First-principles data

[hybrid DFT (HSE06)] β-Si₃N₄, Ga at the Si position (GaSi), net spin 1 μB at charge 0 and 0 μB at charge -1: generalized coordinate change ΔQ, charge states 0/-1 = 1.23 amu^½ Å, ΔR_max between charge states 0 and -1 = 0.10 angstrom